First-principles data

When a complex of a substitutional C impurity at the B site and a substitutional C impurity at the N site in h-boron nitride (space group P6$_3$/mmc, no. 194) (at the experimental lattice parameters, charge state 0) is calculated with r2SCAN, the Bader partial charge q on one nitrogen atom lying 3.6 Å from the defect center is -2.22 e and the Bader partial charge q on one boron atom lying 3.6 Å from the defect center is 2.22 e.

We ran ωB97X-D3(BJ) on WH$_2$(O)F$_2$ + SiH$_4$ → WH$_3$(O)F + SiH$_3$F (gas-phase ligand exchange) and found that its reacting W-F bond length in reactant 1 is 1.87 angstrom, its first-reactant Mayer bond order for the W–F bond that undergoes reaction is 0.96, its Hirshfeld charge of W in the first reactant is 0.80 e, its length of the silicon–hydrogen bond that reacts in the second reactant is 1.48 angstrom, its BO_Mayer(Si–H) of the reacting bond in reactant 2 is 0.96 and its Hirshfeld atomic charge q(Si) in the second reactant is 0.29 e.

When an In atom (neighbours O at 2.10, 2.20, 2.25 and 2.27 Å; H at 1.78 Å; nearest metal Zn at 2.95 Å; 1.78 Å from the defect) at an O vacancy holding one H (charge -1; as H on metal; the missing O was bonded to 1 In, 1 Ga and 2 Zn; nearest metals Zn at 1.5 Å, Ga at 1.7 Å, Zn at 2.0 Å, In at 2.6 Å and Ga at 3.5 Å) in amorphous In-Ga-Zn-O (In:Ga:Zn = 1:3:6) is calculated with r2SCAN ΔSCF (remark: not checked against measurements; a learned potential made the glass; metals trap two of the electrons, and in HSE06 such forms are almost never as stable as charge +1; without the cell's charged background, about 0.2 eV higher per unit of positive charge), the In 3d core-level binding energy shift relative to the In average in the defect-free film is -0.16 eV.

We ran PBEsol on rescaled r2SCAN geometries on a freestanding 1.86 nm (0001) film of titanium (Ti) (space group P6$_3$/mmc, no. 194) (8-layer slab) (remark: not checked against measurements) and found that its excess energy with respect to bulk at 0 K is 0.248 eV per atom and its surface excess energy based on nominal area at 0 K is 2.18 J m-2.

We ran DD-r2SCAN on a complex of a C substitutional and a N substitutional in germanium (Ge) (spin magnetic moments of 1 and 0 μB in charge states -2 and -3, respectively) (remark: it has rearranged away from the named sites; one charge is never the lowest (negative U); depends on the cell's size) and found that its (3−/2−) thermodynamic transition level above the valence band edge is 0.60 eV and its (3−/2−) thermodynamic transition level below the conduction band edge is 0.11 eV.

We ran RPBE//r2SCAN+rVV10 on the reaction ZnEt2 → ZnEt* + Et* (dissociative adsorption) on InP(110) surface, no adsorbates or surface termination groups (1.47 nm² surface cell) (remark: r2SCAN+rVV10 missed its lab check on barriers) and found that its activation energy from the adsorbed state is 0.11 eV, its apparent barrier referenced to separated reactants is 0.47 eV, its energy barrier of the reverse step is 0.78 eV and its overall energy barrier (largest rise from any state to a later one) is 0.47 eV.

We ran HISS on B on Ga's site next to Li on Ga's site in wurtzite GaN (space group P63mc) (net spin 1 μB at charge +1 and 0 μB at charge 0, in a metastable form at charge +1) (remark: the same atoms are lower as another defect; such barriers missed their lab check, and real ones can be far lower) and found that its E$_b$,n (classical, CC diagram, q = +1 before capture) is 1.63 eV, its nonradiative electron capture barrier in the Marcus approximation, charge state +1 before capture is 1.86 eV, its E$_b$,p (classical, CC diagram, q = 0 before capture) is 0.00 eV and its Marcus barrier height for hole trapping at the defect with charge 0 is 0.01 eV.

We ran HSE06 on r2SCAN geometries on Fe_Ga substitutional defect in the Ga core of a pure-edge Lomer dislocation in gallium arsenide (GaAs) (space group F-43m, no. 216) (Burgers vector 1/2⟨110⟩, line along ⟨110⟩, glide plane (001), core structure: 5/7 ring, one defect per 16.0 Å of line) (remark: not checked against measurements; the crystal between the cell's cores is strongly sheared) and found that its thermodynamically stable defect charge state at the core, E$_F$ at 47% of the band gap above the VBM is -1 e, its equilibrium charge state q in the bulk for E$_F$ = E$_{VBM}$ + 47% of E$_g$ is -1 e and its charge transition level ε(0/-1) in the bulk, relative to the VBM is 0.36 eV.

We ran r2SCAN on Te on P's site next to a vacancy of P in zinc-blende GaP (space group F-43m) (charge +2) and found that its q$_{Bader}$(P) averaged over 2 atoms 5.0 Å from the defect center is -0.78 e, its Bader partial charge q on one phosphorus atom lying 5.1 Å from the defect center is -0.78 e and its Bader partial charge q on one phosphorus atom lying 5.5 Å from the defect center is -0.77 e.

We ran PBEsol on the band of the umbrella of GeH3 bonded to Si (mixed with the umbrella of GeH3 bonded to Ge; one mode per cell) at the reacting site after the step Ge2H6(g) → GeH3* + GeH3* (at two bonded surface atoms (bare Si and bare Ge)) on otherwise H-passivated (110) surface of Si (cell area 1.3 nm²) (remark: the product may have lower forms) and found that its vibrational frequency in the harmonic approximation is 746 cm^-1.

We ran rev-vdW-DF2 on a supported Sn_3 cluster on a single layer of WS$_2$ (not reacted with the substrate) (remark: the same calculation in r2SCAN+rVV10 missed its lab check) and found that its energy change on going from the flat-lying to the heaped or upright form is 0.18 eV.

We ran r2SCAN molecular dynamics on the recoil ejection of NH from the surface of amorphous Si2N2O with 1.7 NH2, 3.4 OH and 3.4 NH per nm² (kick along the outward normal to the group NH as a whole, which has 2 N-Si bonds to the surface and whose N lies 1.94 Å below the highest atom, 1.18 nm² cell at 0 K, one trajectory after a recoil of 10.66 eV) (remark: a learned potential made the glass) and found that its NH displacement along the outward normal at t = 73.3 fs is 3.53 angstrom and its NH displacement along the outward normal at t = 87.17 fs is 4.01 angstrom.